| Crystal | Case | Method | Remark | Largest overall uphill energy for the domain wall to get past the defect, easier of the two directions [eV] | Overall barrier to wall passage through the defect, higher-barrier direction [eV] |
|---|---|---|---|---|---|
| Gd in place of Hf at the head-to-tail 90° domain wall on (011) in polar orthorhombic (Pca21) Hf0.5Zr0.5O2 | a twin that exchanges b and c, by the operation (a,c,b), cations ordered in planes that alternate along a, charge -1, defect at (0, 0, 0) of the non-polar parent's cell, one defect per 75 Å² of wall, wall moving with oxygen staying in its cation tetrahedron | r²SCAN on r²SCAN+rVV10 geometries | not checked against measurements; the periodic cell distorts the wall's potential step; the wall slides freely from some places; uncorrected for its images' field, which can attract the wall | 0.247 | 0.316 |
| polar orthorhombic Pca2₁ HfO₂ with an O vacancy at the 180° domain wall on (010) | with the tetragonal pattern kept and the polar layers in register, at -2% biaxial strain across the polar axis, charge +2, defect at (0.25, 0.75, 0.25) of the non-polar parent's cell, 3-fold O site, one defect per 52 Å² of wall, wall moving with oxygen staying in its cation tetrahedron | LDA on r²SCAN+rVV10 geometries | not checked against measurements; the periodic cell distorts the wall's potential step; the wall slides freely from some places; uncorrected for its images' field, which can attract the wall | 0.948 | 1.038 |